DFT results

[DFT (r2SCAN)] Mg5MoRh6 (Immm): V/N = 15 A^3/atom
[DFT (r2SCAN)] ZrFeSi2 (Cmce): V/N = 14 A^3/atom
[r2SCAN+rVV10] Cs2K2OCl2 (I4/mmm): V/N = 32 A^3/atom
[DFT (r2SCAN)] tetragonal Sr₂ZrTiO₆ (P4mm, tetragonal): V/N = 13 A^3/atom
[DFT (r2SCAN)] rhombohedral Mg₄Zn₃ (R-3, rhombohedral): V/N = 18 A^3/atom
[DFT (r2SCAN)] monoclinic Cs₃Rb₂ReO₆ (C2/m, monoclinic): V/N = 21 A^3/atom
[DFT (r2SCAN)] orthorhombic LiYbSb (Pnma, orthorhombic): V/N = 24 A^3/atom
[DFT (r2SCAN)] Ta4Co2N (Fd-3m): V/N = 14 A^3/atom
[r2SCAN+rVV10] monoclinic V₂MoS₆ (C2/m, monoclinic): V/N = 18 A^3/atom
[DFT (r2SCAN)] monoclinic Hg(AsF₆)Cl (C2, monoclinic): V/N = 16 A^3/atom
[r2SCAN+U] tetragonal Mn₂FeF₈ (I-42m, tetragonal): V/N = 11 A^3/atom
[r2SCAN+U] Ag2UBr6 (R-3): V/N = 32 A^3/atom
[r2SCAN+rVV10] orthorhombic Cs₂MnVSe₄ (Fddd, orthorhombic): V/N = 33 A^3/atom
[DFT (r2SCAN)] Fe4Pt15Cu (P4/mmm): V/N = 15 A^3/atom
[DFT (r2SCAN)] cubic Cu₃SbF₁₂ (Im-3m, cubic): V/N = 15 A^3/atom
[r2SCAN+rVV10] tetragonal Cs₂TiI₂Cl₄ (I4/mmm, tetragonal): V/N = 33 A^3/atom